## CdSe, (110)-oriented slab, approx. thickness 8 Å, Te instead of the outermost Se
DFT-PBEsol results
average nearest-neighbor distance ⟨dNN⟩: 2.775 Å
thickness between the outermost atoms: 6.772 Å
distance from a substituted site to the nearest host atom in the film: 2.892 Å

## TiSi (100) surface (space group Cmmm), d_slab = 7.2 Å
DFT-PBEsol results
work function Φ: 3.96 eV

## B20 CoGe
DFT (r2SCAN) results
a: 4.579 Å
calculated density: 9.104 g/cc
average nearest-neighbor distance ⟨dNN⟩: 2.356 Å
minimum distance between any two atoms: 2.356 Å
lab value: a = 4.637 Å (FeSi type (B20)); CoGe (Ni3Sn4 type, C2/m): density 8.24 g/cm³ (pycnometric)

## ordered RuP0.5As0.5 (space group Pmn2_1)
PW91 results
remark: doubtful: it includes the strain energy of another functional's geometry
enthalpy of formation: -0.37 eV/atom

## ordered Cs0.75Rb0.25F (space group Pm-3m), K on the Rb site, 1 out of 4
PET-OMAD-S+D3(BJ) (machine-learned potential) results
energy of substitution: 0.08 eV

## SnGeSi4O12 (space group C2)
MS2 results
CBM effective mass: 0.61 m0

## ordered MgSi0.5Ge0.5O3 (space group R3)
MACE-MPA-0 (machine-learned potential) results
compression modulus: 180 GPa

## ordered GaTe0.5Se0.5 (space group P6_3mc), 2D form, 1L
PET-MAD-S 1.6+D3(BJ) (machine-learned potential) results
cleaving energy: 0.30 J m⁻²

## ordered Bi2Te0.5S1.5Se (space group P2/m)
optB88-vdW results
mixing energy relative to Bi2Te2Se and Bi2S2Se in the P2/m structure: 49.22 meV atom⁻¹

## Ga2Al3B3N8 (space group Pm)
DFT-PBEsol results
⟨ε∞⟩: 5.167
long-wavelength index of refraction (isotropic average): 2.273

## Ti2HfCN2 (110) surface (space group I4/mmm), d_slab = 6.6 Å
DFT-PBE results
density of electronic states g(E) within roughly 0.2 eV on either side of the Fermi level: 0.292 states/eV per atom

## AuO2, (001)-oriented slab, ~7 Å thick
revPBE results
density of electronic states g(E) within roughly 0.2 eV on either side of the Fermi level: 1.277 states/eV per atom

## Mn2ZrSnO6 (space group R3)
DFT-PBEsol results
largest single-site spin moment (m_max): 4.324 μ_B

## NbNO (110) surface (space group I4_1md), d_slab = 9.7 Å
LAK results
remark: doubtful: it includes the strain energy of another functional's geometry
surface energy per unit area: 1.53 J m⁻²

## Na3BiSe4 (space group I-43m), neutral Se-on-Bi antisite defect, calculated in a cell of 32 atoms
WC results
calculated largest energy gap near the Fermi level: 0.878 eV
calculated energy gap between occupied and unoccupied states: 0.000 eV

## ordered ZrSn0.5Si0.5O4 (100) surface (space group I-4m2), d_slab = 6.8 Å
SevenNet-0 (machine-learned potential) results
surface energy per unit area: 0.51 J m⁻²

## In5P4Sb (space group R3m)
PET-OMAD-S+D3(BJ) (machine-learned potential) results
G_Hill: 19.80 GPa
Young's modulus (Voigt–Reuss–Hill average): 53.75 GPa
elastic stiffness constant C11: 97.91 GPa
elastic stiffness constant C12: 47.77 GPa
elastic stiffness constant C13: 39.86 GPa
elastic stiffness constant C33: 115.1 GPa

## Sn2S3Se (space group Cm), sheet, 2 layers
HSE06@PBE results
remark: doubtful
valence band maximum below the vacuum level: 6.98 eV

## TaSi4C5 (space group P3m1), neutral vacant Si site (site 1 of 4), calculated in a cell of 40 atoms
GFN1-xTB (tight binding) results
density of electronic states g(E) within roughly 0.4 eV on either side of the Fermi level: 0.385 states/eV per atom

## cubic Mn3Ga (110) surface (space group Fm-3m), d_slab = 6.0 Å
DFT-PBEsol results
remark: not the ground state; doubtful
magnetic moment: 0.75 μB/atom

## β-Ge3N4 (space group P63/m), (0001) surface, 6.2 Å film
DFT-PBEsol results
valence band maximum below the vacuum level: 6.26 eV

## zincblende BeS
DFT (LDA) results
cell volume per atom: 13.9 Å³ per atom

## Sn2Si3C2Ge3 (space group P1), Ga substituting for Sn (site 1 of 2), 1 in 6
r2SCAN+SOC results
density of electronic states g(E) within roughly 0.4 eV on either side of the Fermi level: 0.086 states/eV per atom

## ScTaGe4 (space group F222), (110) surface, 8.9 Å film
DFT-PBE results
average nearest-neighbor distance ⟨dNN⟩: 2.630 Å
distance between the top and bottom atomic planes of the slab: 8.106 Å
minimum distance between any two atoms: 2.593 Å